Formula  Symmetry  Functional  Average volume per atom [Å³ per atom]
InZnF3  Pm-3m  GGA-PBEsol  13.8